Q: What does r²SCAN give for a pair of substitutional tantalum atoms on the Cu sublattice of copper (Cu) (Fm-3m) (108-site supercell, 4.42 Å apart, on lattice sites 4.37 Å apart, sharing 2 host neighbours) (remark: this method missed its lab check on indium's pairs in Cu and Ag; the interaction reaches far, so further shells and periodic images may matter)?
A: The pair binding energy (positive when binding is favorable) is 0.189 eV.

Q: What does RPBE on rescaled r²SCAN geometries give for a pair of substitutional copper (replacing molybdenum) and interstitial nitrogen atoms in molybdenum (Mo) (Im-3m) (108-site supercell, 3.52 Å apart, sharing 2 host neighbours, N beside 6 Mo) (remark: not checked against measurements; the interaction reaches far, so further shells and periodic images may matter)?
A: The pair binding energy (positive when binding is favorable) is 0.217 eV.

Task: estimate the RPBE on rescaled r²SCAN geometries result for a pair of boron and hydrogen interstitials in ruthenium (Ru) (P63/mmc) (96-site supercell, 5.15 Å apart, sharing no host neighbours, B beside 6 Ru, H beside 6 Ru) (remark: not checked against measurements).
Answer: pair binding energy (positive when binding is favorable) -0.002 eV

Q: What does HSE06-D3(BJ) on r²SCAN+rVV10 geometries give for one C atom on free-standing graphene with a trivacancy (remark: barely checked against measurements)?
A: The atomic binding energy at the strongest binding site (free-atom reference, exothermic positive) is 11.26 eV and the deepest-site energy referenced to an adatom on the defect-free sheet is -10.29 eV.

Q: What does HSE06+rVV10 on r²SCAN+rVV10 geometries give for In on free-standing pristine 1L h-BN under +2% biaxial strain (tensile) (remark: the same calculation in r2SCAN+rVV10 missed its lab check)?
A: The E_sheet + E_free atom − E_sheet+atom at the most stable site is 0.31 eV and the energy at the penetration transition state, referenced to the free atom is 8.59 eV.

Q: What does r²SCAN+rVV10 give for isolated Pb atom on defective free-standing ML 1T-HfSe2 (one V_Se, upper Se sublayer) (remark: this method missed its lab check)?
A: The E_sheet + E_free atom − E_sheet+atom at the most stable site is 2.90 eV, the relative energy of the deepest site (zero: Pb atom in its bulk) is 0.20 eV and the energy relative to an adatom on the pristine sheet at its deepest site is -1.05 eV.

Q: What does r²SCAN give for a pair of carbon and oxygen interstitials in rhodium (Rh) (Fm-3m) (108-site supercell) (remark: not checked against measurements; may not be converged with the cell's size)?
A: The binding energy of the lowest-energy configuration found (positive = attractive) is 0.023 eV.

Q: What does RPBE-D3(0) on r²SCAN+rVV10 geometries give for one H atom on a free-standing trigonal-prismatic (1H) MoS2 monolayer with one missing S in each face at the closest possible spacing (remark: barely checked against measurements)?
A: The atomic binding energy at the strongest binding site (free-atom reference, exothermic positive) is 2.58 eV, the relative energy at the most stable site, ½ H2 reference is -0.30 eV and the deepest-site energy referenced to an adatom on the defect-free sheet is -1.89 eV.

Q: What does rev-vdW-DF2 on r²SCAN+rVV10 geometries give for one H atom on free-standing graphene with a 21.8° tilt boundary of pentagons and heptagons (remark: barely checked against measurements)?
A: The atomic binding energy at the strongest binding site (free-atom reference, exothermic positive) is 1.80 eV, the relative energy at the most stable site, ½ H2 reference is 0.63 eV and the deepest-site energy referenced to an adatom on the defect-free sheet is -0.85 eV.

Task: estimate the HSE06+rVV10 on r²SCAN+rVV10 geometries result for single Cs atom on free-standing monolayer 1H-MoTe2 with one Te of the top layer substituted by O (remark: the same calculation in r2SCAN+rVV10 missed its lab check).
Answer: E_sheet + E_free atom − E_sheet+atom at the most stable site 2.85 eV, energy at the penetration transition state, referenced to the free atom 3.78 eV, energy relative to an adatom on the pristine sheet at its deepest site -1.06 eV and ΔE_TS for passing through the sheet (ref. adatom on pristine sheet) 5.57 eV

Task: estimate the RPBE on rescaled r²SCAN geometries result for a pair of substitutional manganese (replacing copper) and interstitial oxygen atoms in copper dialuminide (CuAl2) (I4/mcm) (θ phase structure, 96-site supercell, 3.84 Å apart, sharing 1 host neighbour, O beside 4 Al) (remark: not checked against measurements; the functionals find different magnetic states).
Answer: pair binding energy (positive when binding is favorable) 0.083 eV

Task: estimate the RPBE on r²SCAN+rVV10 geometries result for one In atom on free-standing pristine monolayer 1H-WSe2 (remark: the same calculation in r2SCAN+rVV10 missed its lab check).
Answer: E_sheet + E_free atom − E_sheet+atom at the most stable site 0.39 eV